First-principles data

Task: estimate the optB88-vdW//r2SCAN+rVV10 result for H2 adsorbed on AlN(0001), with NH2 on three in four of the top Al atoms and NH3 on the rest, carrying the product of Mo(MeCp)(CO)2(NO) → Mo(MeCp)(CO)(NO)* + CO (1.00 nm² cell) (remark: not checked against measurements; the polar slab has an unscreened field).
Answer: ΔE_ads for the molecularly adsorbed state (negative = stable) -0.15 eV

Task: estimate the transition-state theory on r2SCAN+rVV10 result for the reaction Mo(CO)6 → Mo(CO)5* + CO* on bare W-terminated (0001) surface of WC (0.88 nm² cell, gas at 10 Pa) (remark: this method missed its lab check on sticking probabilities; a lower path may exist; with estimated vibrations).
Answer: log10 of the net rate per site in s⁻¹ at 150 °C, ignoring competing reactions -43.7, log10 of the net rate per site in s⁻¹ at 250 °C, ignoring competing reactions -32.7, log10 of the net rate per site in s⁻¹ at 350 °C, ignoring competing reactions -25.2 and log10 of the net rate per site in s⁻¹ at 450 °C, ignoring competing reactions -19.8

Task: estimate the transition-state theory on r2SCAN+rVV10 result for (1,3-cyclohexadiene)(methylcyclopentadienyl)iridium adsorbed on bare Cu(111) slab (0.88 nm² cell, gas at 10 Pa).
Answer: log₁₀ of the equilibrium fractional surface coverage of the undissociated molecule at 250 °C, reactions excluded -5.2

Q: What does transition-state theory on optB88-vdW//r2SCAN+rVV10 give for the reaction C5H13O3Si* + H2O → C5H14O3Si + OH* at a full inhibitor layer of trimethoxy(propyl)silane (bound by Si(nPr)(OMe)3 + H* → SiC5H13O2* + CH4O; 1.8 per nm²) on TiN(111) + 1 ML O (next-layer N sites) + 1/3 ML H (on O) (1.62 nm² cell, gas at 10 Pa) (remark: r2SCAN+rVV10 missed its lab check on layers' densities and losses)?
A: The Ea for desorption of the gaseous product (Arrhenius, 250 °C) is 1.75 eV and the 250 °C desorption rate constant of the gaseous product, as log10(k/s⁻¹) is 1.7.

Task: estimate the transition-state theory on r2SCAN+rVV10 result for the reaction [C8H18O3P]* + Ru(tmm)(CO)3 → [C8H18O3P]Ru(tmm)(CO)2* + CO (Ru(tmm)(CO)3 = tricarbonyl(trimethylenemethane)ruthenium) at a full inhibitor layer of octylphosphonic acid (bound by OctPO3H2 + OH* → PC8H18O3* + H2O; 4.1 per nm²), less one molecule per cell, on amorphous SiO2 with 4.1 OH per nm² (1.45 nm² cell, gas at 10 Pa) (remark: not checked against measurements; an unconfirmed saddle; one patch of a glass that a learned potential made; the reference layer relaxed to a lower form; the separated products may be too high; the slab has a lower form; with estimated vibrations).
Answer: log10 of the net rate per site in s⁻¹ at 150 °C, ignoring competing reactions -22.3, log10 of the net rate per site in s⁻¹ at 250 °C, ignoring competing reactions -18.4 and log10 of the net rate per site in s⁻¹ at 350 °C, ignoring competing reactions -15.7

Q: What does transition-state theory on optB88-vdW//r2SCAN+rVV10 give for (cyclopentadienyl)tris(dimethylamido)hafnium adsorbed on a full inhibitor layer of benzotriazole (bound by benzotriazole + OH* → C6H4N3* + H2O; 4.2 per nm²) on amorphous HfO₂ with 6.7×10¹⁴ OH/cm² (1.19 nm² cell, gas at 10 Pa) (remark: not checked against measurements; one patch of a glass that a learned potential made; with estimated vibrations)?
A: The log₁₀ of the equilibrium fractional surface coverage of the undissociated molecule at 250 °C, reactions excluded is -4.7.

Q: What does transition-state theory on optB88-vdW//r2SCAN+rVV10 give for (1-ethyl-1,4-cyclohexadiene)(ethylbenzene)ruthenium adsorbed on H-terminated 4H-SiC(0001) (one H per surface Si atom) (0.98 nm² cell, gas at 10 Pa) (remark: not checked against measurements; crowded by its periodic images; on the hexagonally stacked one of this polytype's two terraces)?
A: The log₁₀ of the equilibrium fractional surface coverage of the undissociated molecule at 250 °C, reactions excluded is -4.9.

Q: What does transition-state theory on rev-vdW-DF2//r2SCAN+rVV10 give for the reaction C3H4F3S* → C3H4F3* + S* at a full inhibitor layer of CF3C2H4SH (bound by CF3C2H4SH → C3H4SF3* + ½ H2; 6.1 per nm²) on bare W(110) (1.48 nm² cell) (remark: r2SCAN+rVV10 missed its lab check on layers' densities and losses; the products may lie far above their lowest places; the top and products are at different molecules of the layer; with estimated vibrations)?
A: The log10 of the rate constant of the reverse reaction in s⁻¹ at 250 °C is 4.1.

Task: estimate the transition-state theory on optB88-vdW//r2SCAN+rVV10 result for the reaction HfCl4 → HfCl3* + Cl* at a full inhibitor layer of (dimethylamino)trimethylsilane (bound by SiMe3(NMe2) → SiC3H9* + C2H6N*; 1.1 per nm²), less one molecule per cell, on Mo(110), with half a layer of O in threefold hollows (2×1) (1.82 nm² cell, gas at 10 Pa) (remark: not checked against measurements; from a constrained structure, not a true saddle; the product can fall back, so it assumes a further step that takes 1 s; with estimated vibrations).
Answer: log10 of the net rate per site in s⁻¹ at 150 °C, ignoring competing reactions 1.6, log10 of the net rate per site in s⁻¹ at 250 °C, ignoring competing reactions 1.3 and log10 of the net rate per site in s⁻¹ at 350 °C, ignoring competing reactions 1.1

Q: What does r2SCAN+rVV10 give for the reaction Ru(EtCp)2 → Ru(EtCp)* + EtCp* (Ru(EtCp)2 = bis(ethylcyclopentadienyl)ruthenium) at a full inhibitor layer of butanethiol (bound by BuSH + OH* → C4H9S* + H2O; 5.5 per nm²) on (0001) facet of wurtzite-type ZnO bearing 5.6 bridging hydroxyl (OH) groups per square nanometer (1.44 nm² cell) (remark: not checked against measurements; from a constrained structure, not a true saddle; the polar slab has an unscreened field)?
A: The ETS − E(separated reactants) is 9.49 eV, the activation barrier from the adsorbed state is 9.98 eV and the ΔETS, inhibited minus uninhibited surface, each at its best site is 9.06 eV.

Q: What does transition-state theory on optB88-vdW//r2SCAN+rVV10 give for the reaction MoCl5 → MoCl4* + Cl* (opening one of the surface's Si-Si bonds) on dimerized Si(100)-(2×1) surface saturated with one Cl atom per dimer atom (1.18 nm² cell, gas at 10 Pa) (remark: r2SCAN+rVV10 missed its lab check on sticking probabilities; a spin crossing wasn't calculated; an upper limit; the path runs on past a lower product; the product can fall back, so it assumes a further step that takes 1 s; with estimated vibrations)?
A: The log10 of the net rate per site in s⁻¹ at 150 °C, ignoring competing reactions is -22.5, the log10 of the net rate per site in s⁻¹ at 250 °C, ignoring competing reactions is -20.7, the log10 of the net rate per site in s⁻¹ at 350 °C, ignoring competing reactions is -19.4 and the log10 of the net rate per site in s⁻¹ at 450 °C, ignoring competing reactions is -18.5.

Q: What does transition-state theory on rev-vdW-DF2//r2SCAN+rVV10 give for the reaction MoOCl4 → MoCl4* + O* on bare TiC(100) (1.21 nm² cell, gas at 10 Pa) (remark: this method missed its lab check on sticking probabilities; with estimated vibrations)?
A: The log10 of the net rate per site in s⁻¹ at 150 °C, ignoring competing reactions is -7.1, the log10 of the net rate per site in s⁻¹ at 250 °C, ignoring competing reactions is -3.3, the log10 of the net rate per site in s⁻¹ at 350 °C, ignoring competing reactions is -0.7 and the log10 of the net rate per site in s⁻¹ at 450 °C, ignoring competing reactions is 1.1.

Task: estimate the optB88-vdW//r2SCAN+rVV10 result for the reaction Ir(MeCp)(chd) → C12H14Ir* + H* (by C-H scission; Ir(MeCp)(chd) = (1,3-cyclohexadiene)(methylcyclopentadienyl)iridium) on bare Ru(0001) slab (1.01 nm² cell) (remark: r2SCAN+rVV10 missed its lab check on barriers; a higher saddle may lie on the way; crowded by its periodic images).
Answer: ETS − E(separated reactants) -2.05 eV

Q: What does r2SCAN+rVV10 give for the reaction aniline → NHPh* + H* (by N-H scission, with the H going to the surface's N) on bare TaN(100), cubic phase, distorted (1.54 nm² cell) (remark: not checked against measurements; a structure isn't fully relaxed; the ideal slab's distortion is peculiar to this cell)?
A: The annealed-surface reaction energy, separated reactants to adsorbed products is -1.90 eV.

Task: estimate the transition-state theory on optB88-vdW//r2SCAN+rVV10 result for tetrakis(dimethylamido)hafnium adsorbed on a full inhibitor layer of aniline (bound by aniline → C6H6N* + H*; 2.7 per nm²) on bare NiSi(010) surface, indexed in Pnma with b as the shortest axis (1.13 nm² cell, gas at 10 Pa) (remark: not checked against measurements; the slab has a lower form; with estimated vibrations).
Answer: log₁₀ of the equilibrium fractional surface coverage of the undissociated molecule at 250 °C, reactions excluded -3.4

Q: What does r2SCAN+rVV10 give for the reaction MoO2Br* + H2 → MoHO2* + HBr on Cu₂O(100) with 5.6 bridging OH/nm² standing in for copper's native oxide, carrying the product of the reaction O-H* + MoO₂Br₂ → O-MoO₂Br* + HBr (1.43 nm² cell)?
A: The atoms-in-molecules (AIM) charge of the reacting Mo atom at the transition state is 2.44 e and the atoms-in-molecules (AIM) charge of the reacting Br atom at the transition state is -0.45 e.

Task: estimate the transition-state theory on r2SCAN+rVV10 result for the reaction Ru(dmpd)* + H2 → RuH* + Hdmpd on amorphous WO3 with 4.1 OH per nm² (a model of tungsten's native oxide), carrying the product of O-H* + Ru(dmpd)2 → O-Ru(dmpd)* + Hdmpd (1.46 nm² cell, gas at 10 Pa) (remark: not checked against measurements; one patch of a glass that a learned potential made; the precursor's own reaction is doubtful).
Answer: Ea(from adsorbed state, 250 °C) in the Arrhenius rate law 0.34 eV, log10 of the forward prefactor in s⁻¹ at 250 °C, with the adsorbed state as the initial state 12.7, log10 of the first-order rate constant for reaction of the adsorbed species, in s⁻¹, at 250 °C 9.5, log10 of the rate constant of the reverse reaction in s⁻¹ at 250 °C 11.9 and log10(forward TOF / s⁻¹) at 250 °C, without the back reaction 3.4

Task: estimate the transition-state theory on rev-vdW-DF2//r2SCAN+rVV10 result for the reaction C2H3O2* + H2 → AcOH + H* at a full inhibitor layer of acetic acid (bound by AcOH → C2H3O2* + ½ H2; 6.8 per nm²) on bare Co(0001) slab (1.47 nm² cell, gas at 10 Pa) (remark: r2SCAN+rVV10 missed its lab check on layers' densities and losses; includes a rearrangement of the surface; other bonds change too).
Answer: log10 of the net rate per site in s⁻¹ at 150 °C, ignoring competing reactions -0.4, log10 of the net rate per site in s⁻¹ at 250 °C, ignoring competing reactions 0.2, log10 of the net rate per site in s⁻¹ at 350 °C, ignoring competing reactions 0.6 and log10 of the net rate per site in s⁻¹ at 450 °C, ignoring competing reactions 0.9

Q: What does HSE06-D3(BJ)//r2SCAN+rVV10 give for the reaction F* + Hf(NEtMe)4 → NEtMe* + HfF(NEtMe)3 (Hf(NEtMe)4 = tetrakis(ethylmethylamido)hafnium) on a-Si₃N₄ with 4.3 F/nm² and 4.3 NH/nm² (1.16 nm² cell) (remark: r2SCAN+rVV10 missed its lab check on barriers; crowded by its periodic images; its edge-sharing tetrahedra may be unusually reactive; one patch of a glass that a learned potential made; the slab has a lower form)?
A: The activation barrier from the adsorbed state is 1.01 eV and the ETS − E(separated reactants) is -0.47 eV.

Q: What does rev-vdW-DF2//r2SCAN+rVV10 give for the reaction GaCl3 → GaCl2* + Cl* at a full inhibitor layer of aniline (bound by aniline + OH* → C6H6N* + H2O; 4.5 per nm²), less one molecule per cell, on amorphous Al₂O₃ with 7.2×10¹⁴ OH/cm² (1.11 nm² cell) (remark: not checked against measurements; one patch of a glass that a learned potential made; the slab has a lower form; the top may be a constrained point on the way into the layer)?
A: The ETS − E(separated reactants) is -0.77 eV and the ΔETS, inhibited minus uninhibited surface, each at its best site is 0.70 eV.

Task: estimate the transition-state theory on HSE06-D3(BJ)//r2SCAN+rVV10 result for the reaction O-[C3H9Si]* + HfCl4 → O-HfCl3* + [C3H9Si]Cl at a full inhibitor layer of (dimethylamino)trimethylsilane (bound by SiMe3(NMe2) + H* → SiC3H9* + C2H7N; 3.3 per nm²) on Si₀.₅Ge₀.₅(100) with Si–Ge dimers each carrying OH on the Si and H on the Ge, the OH alternating sides along the row (1.22 nm² cell, gas at 10 Pa) (remark: not checked against measurements; a higher saddle may lie on the way; one random arrangement of the alloy; with estimated vibrations).
Answer: log10 of the net rate per site in s⁻¹ at 150 °C, ignoring competing reactions -26.4, log10 of the net rate per site in s⁻¹ at 250 °C, ignoring competing reactions -21.5 and log10 of the net rate per site in s⁻¹ at 350 °C, ignoring competing reactions -18.1